DFT results

a cluster of 6 Mg atoms on the bare monoclinic HfO2(-111) surface (unreacted adsorbed state) was studied in PBEsol (remark: the same calculation in r2SCAN+rVV10 missed its lab check; a larger cell may hold a lower, longer shape), where its energy of the non-flat (heaped or upright) geometry referenced to the flat-lying geometry equals 0.02 eV.
Within rev-vdW-DF2, a 5-atom Rh nanocluster on the clean surface of hexagonal La2O3, (0001) orientation (unreacted adsorbed state) (remark: the same calculation in r2SCAN+rVV10 missed its lab check) is found to have an energy of the non-flat (heaped or upright) geometry referenced to the flat-lying geometry of -0.85 eV.
Within RPBE, a 5-atom Pt cluster on Rh(111) (unreacted with the surface) (remark: the same calculation in r2SCAN+rVV10 missed its lab check; a larger cell may hold a lower, longer shape) is found to have an energy of the non-flat (heaped or upright) geometry referenced to the flat-lying geometry of 0.75 eV.
Within rev-vdW-DF2, Re_4 cluster on uncovered β-Si3N4(0001) (unreacted adsorbed state) (remark: the same calculation in r2SCAN+rVV10 missed its lab check; the surface is metastable, as it has a lower form; the flat form isn't level) is found to have an energy of the non-flat (heaped or upright) geometry referenced to the flat-lying geometry of -1.23 eV.